Q: What does HSE06+D3(BJ) give for triclinic C10H5FN2 (space group #2) (1.5 GPa) (remark: doubtful: the cell isn't fully relaxed)?
A: The calculated band gap is 3.02 eV.

Task: estimate the HSE06 result for monoclinic MnAlB (space group #12).
Answer: calculated band gap 0.70 eV

Task: estimate the evGW@r2SCAN result for monoclinic YSbCu2Te4 (space group #10).
Answer: calculated band gap 1.58 eV

Task: estimate the PBEsol result for tetragonal LiAgB2S4 (space group #82).
Answer: calculated band gap 1.85 eV

Q: What does r2SCAN+D3(BJ) give for monoclinic Al2Se3S2 (space group #8) (+2% [010] uniaxial strain, lateral dimensions fixed)?
A: The calculated band gap is 2.13 eV.

Q: What does SOGGA11 give for orthorhombic Nb7W5 (space group #65)?
A: The calculated band gap is 0.00 eV.

Task: estimate the HSE06 result for In2AlN2As (space group P3m1).
Answer: calculated band gap 0.00 eV

Q: What does r²SCAN give for tetragonal ordered Hf0.75Zr0.25O2 (space group #121) ((001)-plane biaxial strain: +1%)?
A: The calculated band gap is 4.84 eV.

Task: estimate the HSE06 result for orthorhombic CsNpCuS3 (space group #63) (ε_[010] = +1%, uniaxial) (remark: doubtful).
Answer: calculated band gap 1.86 eV

Task: estimate the B3LYP result for chalcopyrite zinc tin phosphide ((001)-plane biaxial strain: -1%).
Answer: calculated band gap 1.96 eV
In experiments on ZnSnP2 (chalcopyrite, I-42d), the band gap is 1.45 eV (300 K, direct, undoped).

Task: estimate the HSE06 result for cubic Sn3InN (space group #221).
Answer: calculated band gap 0.00 eV

Q: What does PBEsol give for IrCuMgGa (space group I-4m2)?
A: The calculated band gap is 0.00 eV.

Task: estimate the HISS result for cubic Kr (krypton) (space group #225) (2 GPa).
Answer: calculated band gap 9.49 eV
In experiments on Kr (solid) at ambient pressure, the band gap is 11.6 eV (direct).

Task: estimate the DD-r2SCANH result for rhombohedral InTaF6 (space group #148).
Answer: calculated band gap 6.57 eV

Q: What does PBEsol give for Pt4CoCuAl6 (space group I4/mmm) (+1% biaxial strain in the (001) plane)?
A: The calculated band gap is 0.00 eV.

Task: estimate the HSE06 result for rhombohedral Fe6C3N2 (space group #166) (cell parameters taken from Al6C3N2).
Answer: calculated band gap 0.00 eV

Task: estimate the HSE06 result for monoclinic Sr3RhC3P2N (space group #6).
Answer: calculated band gap 0.54 eV

Q: What does HSE06+D3 give for C10H14O4Pt (space group P-1) (at 4 GPa)?
A: The calculated band gap is 3.35 eV.

Task: estimate the PBEsol result for rhombohedral Cu6Ge (space group #166) (4 GPa).
Answer: calculated band gap 0.00 eV

Task: estimate the optB88-vdW result for tetragonal WSe3 (tungsten triselenide) (space group #127).
Answer: calculated band gap 0.19 eV

Q: What does rVV10 give for PSnF7 (space group P-1)?
A: The calculated band gap is 4.74 eV.

Task: estimate the PBEsol result for rhombohedral Y5Sc3Sb8 (space group #166).
Answer: calculated band gap 0.00 eV

Q: What does optPBE-vdW give for orthorhombic LiAgCu4Ga2S8 (space group #38) (10 GPa)?
A: The calculated band gap is 0.00 eV.

Task: estimate the AM05 result for monoclinic LiO2I (space group #15).
Answer: calculated band gap 0.22 eV

Task: estimate the evGW0@r2SCAN result for Ge2PN3 (space group P21).
Answer: calculated band gap 1.76 eV

Task: estimate the HSE06 result for rhombohedral MgCN2 (magnesium cyanamide) (space group #166) ((11-20)-plane biaxial strain: -0.5%).
Answer: calculated band gap 5.18 eV

Q: What does PBEsol+DMFT give for trigonal CoIn4Cu5 (space group #156)?
A: The calculated band gap is 0.00 eV.

Task: estimate the sX-LDA result for orthorhombic Pb2SnS3 (space group #59) ((001)-plane biaxial strain: -0.5%).
Answer: calculated band gap 0.84 eV

Task: estimate the r2SCANh result for tetragonal Pb2Zn2SeTe3 (space group #115).
Answer: calculated band gap 0.65 eV

Task: estimate the HSE06 result for triclinic RuCo3NiAg3 (space group #1) (ordered P1 structure with 53% unlike-atom pairs).
Answer: calculated band gap 0.00 eV

Q: What does r²SCAN give for rhombohedral Na2ZnMnCl6 (space group #146)?
A: The calculated band gap is 2.88 eV.

Task: estimate the vdW-DF-C09 result for Fe5Si (space group P-62m) (on the lattice of Ni5Si).
Answer: calculated band gap 0.00 eV